[PBEsol] BaCaBiSbO6 (R3): G_H = 56.07 GPa, VRH-averaged elastic modulus E = 146.0 GPa, highest phonon frequency at q = 0 for the cell used in the calculation = 643.7 cm-1, mixing enthalpy with respect to R-3 Ca2BiSbO6 and R-3 Ba2BiSbO6 = 20.18 meV atom⁻¹, Poisson's ratio (Voigt–Reuss–Hill average) = 0.302, longitudinal acoustic velocity (polycrystalline average) = 5.408 km/s
[SevenNet-l3i5 (machine-learned potential)] ZrTa3C4 (I4/mmm): G_H = 160.4 GPa, VRH-averaged elastic modulus E = 408.1 GPa, c11 = 603.9 GPa, c12 = 144.5 GPa, c13 = 139.7 GPa, c33 = 631.1 GPa
[PBEsol] Ni2Zn2Ge (P-3m1): G_H = 59.41 GPa, VRH-averaged elastic modulus E = 156.3 GPa, c11 = 228.8 GPa, c12 = 117.9 GPa, c13 = 83.09 GPa, c33 = 243.2 GPa
[SevenNet-l3i5+D3(BJ) (machine-learned potential)] ZnPbP2 (I-42d): G_H = 22.20 GPa, VRH-averaged elastic modulus E = 58.76 GPa, c11 = 71.99 GPa, c12 = 44.29 GPa, c13 = 46.06 GPa, c33 = 84.28 GPa
[PBEsol] In3AlSbAs3 (Pm): G_H = 26.98 GPa, VRH-averaged elastic modulus E = 69.53 GPa, highest phonon frequency at q = 0 for the cell used in the calculation = 338.0 cm-1, mixing enthalpy with respect to Pmm2 In3AlAs4 and Pmm2 In3AlSb4 = 13.58 meV atom⁻¹, Poisson's ratio (Voigt–Reuss–Hill average) = 0.289, Vickers hardness predicted by an empirical model = 4.074 GPa
[MACE-MPA-0 (machine-learned potential)] Sc3PdNi2 (P4/mmm): G_H = 42.57 GPa, VRH-averaged elastic modulus E = 112.8 GPa, c11 = 168.0 GPa, c12 = 73.42 GPa, c13 = 78.56 GPa, c33 = 167.5 GPa
[PET-MAD-S 1.6 (machine-learned potential)] WIn2AsO8 (Cmmm): G_H = 86.01 GPa, VRH-averaged elastic modulus E = 213.4 GPa, Poisson's ratio (Voigt–Reuss–Hill average) = 0.241, longitudinal acoustic velocity (polycrystalline average) = 5.910 km/s, polycrystalline transverse sound velocity = 3.453 km/s, θ_D from elastic constants = 500.4 K
[PET-MAD-S 1.6 (machine-learned potential)] Li4HF3 (Pm-3m): G_H = 52.35 GPa, VRH-averaged elastic modulus E = 123.3 GPa, c11 = 120.0 GPa, c12 = 35.48 GPa, c44 = 60.39 GPa, Poisson's ratio (Voigt–Reuss–Hill average) = 0.177
[SevenNet-l3i5 (machine-learned potential)] LiHgBiF6 (P3): G_H = 20.95 GPa, VRH-averaged elastic modulus E = 55.30 GPa, c11 = 75.25 GPa, c12 = 39.09 GPa, c13 = 38.41 GPa, c33 = 78.09 GPa
[PET-OMat-S (machine-learned potential)] BePb3STe3 (R3m): G_H = 7.30 GPa, VRH-averaged elastic modulus E = 20.21 GPa, c11 = 38.86 GPa, c12 = 21.55 GPa, c13 = 20.48 GPa, c33 = 64.10 GPa
[PBEsol] Ba2HgS2Br2 (C2/m): G_H = 4.18 GPa, VRH-averaged elastic modulus E = 11.28 GPa, highest phonon frequency at q = 0 for the cell used in the calculation = 368.4 cm-1, Poisson's ratio (Voigt–Reuss–Hill average) = 0.350, longitudinal acoustic velocity (polycrystalline average) = 1.992 km/s, polycrystalline transverse sound velocity = 0.956 km/s
[MACE-MPA-0 (machine-learned potential)] K3Ag3P2 (R-3m): G_H = 8.15 GPa, VRH-averaged elastic modulus E = 21.92 GPa, c11 = 38.83 GPa, c12 = 11.72 GPa, c13 = 16.47 GPa, c33 = 48.95 GPa
[PET-OMat-S (machine-learned potential)] Pb7SnS8 (Fm-3m): G_H = 26.47 GPa, VRH-averaged elastic modulus E = 67.67 GPa, c11 = 123.6 GPa, c12 = 14.43 GPa, c44 = 15.55 GPa, Poisson's ratio (Voigt–Reuss–Hill average) = 0.278
[PET-OMAD-S (machine-learned potential)] RuAl7 (P4/mmm): G_H = 38.92 GPa, VRH-averaged elastic modulus E = 103.7 GPa, c11 = 157.9 GPa, c12 = 78.77 GPa, c13 = 71.85 GPa, c33 = 167.3 GPa
[PET-OMat-S (machine-learned potential)] Hf6Ag5Au (Cmm2): G_H = 54.90 GPa, VRH-averaged elastic modulus E = 142.2 GPa, Poisson's ratio (Voigt–Reuss–Hill average) = 0.295, longitudinal acoustic velocity (polycrystalline average) = 3.850 km/s, polycrystalline transverse sound velocity = 2.075 km/s, θ_D from elastic constants = 255.7 K
[PBEsol] K2PbSnBi2 (P3m1): G_H = 10.96 GPa, VRH-averaged elastic modulus E = 27.82 GPa, c11 = 38.60 GPa, c12 = 15.92 GPa, c13 = 12.98 GPa, c33 = 24.90 GPa
[PET-OMAD-S (machine-learned potential)] K3La2YTe6 (C2/m): G_H = 12.60 GPa, VRH-averaged elastic modulus E = 32.41 GPa, highest phonon frequency at q = 0 for the cell used in the calculation = 148.4 cm-1, mixing enthalpy with respect to R-3m KLaTe2 and R-3m KYTe2 = 0.624 meV atom⁻¹, Poisson's ratio (Voigt–Reuss–Hill average) = 0.286, longitudinal acoustic velocity (polycrystalline average) = 2.983 km/s
[PET-OMat-S (machine-learned potential)] ordered In0.2Al0.8P0.4Sb0.6 (R3m): G_H = 27.55 GPa, VRH-averaged elastic modulus E = 70.43 GPa, c11 = 89.79 GPa, c12 = 33.32 GPa, c13 = 29.98 GPa, c33 = 111.7 GPa
[SevenNet-l3i5 (machine-learned potential)] Zn4SSe2Te (Cmmm): G_H = 26.26 GPa, VRH-averaged elastic modulus E = 69.88 GPa, Poisson's ratio (Voigt–Reuss–Hill average) = 0.331, longitudinal acoustic velocity (polycrystalline average) = 4.126 km/s, polycrystalline transverse sound velocity = 2.076 km/s, θ_D from elastic constants = 256.5 K
[optB88-vdW] Mg2AuAs (Fm-3m): G_H = 28.45 GPa, VRH-averaged elastic modulus E = 75.33 GPa, c11 = 132.2 GPa, c12 = 40.93 GPa, c44 = 20.53 GPa, Poisson's ratio (Voigt–Reuss–Hill average) = 0.324
[MACE-MPA-0 (machine-learned potential)] Ca2GdO3 (P-3m1) (remark: not the ground state): G_H = 64.01 GPa, VRH-averaged elastic modulus E = 159.2 GPa, c11 = 188.2 GPa, c12 = 51.23 GPa, c13 = 60.16 GPa, c33 = 212.7 GPa
[PBEsol] BeCN2 (I-4m2): G_H = 35.63 GPa, VRH-averaged elastic modulus E = 97.53 GPa, c11 = 212.7 GPa, c12 = 8.85 GPa, c13 = 84.82 GPa
[PET-MAD-S 1.6 (machine-learned potential)] FrCsAgInCl6 (F-43m): G_H = 15.02 GPa, VRH-averaged elastic modulus E = 38.72 GPa, highest phonon frequency at q = 0 for the cell used in the calculation = 269.2 cm-1, mixing enthalpy with respect to Fm-3m Fr2AgInCl6 and Fm-3m Cs2AgInCl6 = -4.043 meV atom⁻¹, Poisson's ratio (Voigt–Reuss–Hill average) = 0.289, longitudinal acoustic velocity (polycrystalline average) = 3.349 km/s
[PET-OMat-S (machine-learned potential)] Pb3Hg2Se3Te2 (Cm): G_H = 10.77 GPa, VRH-averaged elastic modulus E = 27.47 GPa, Poisson's ratio (Voigt–Reuss–Hill average) = 0.275, longitudinal acoustic velocity (polycrystalline average) = 2.102 km/s, polycrystalline transverse sound velocity = 1.170 km/s, θ_D from elastic constants = 122.2 K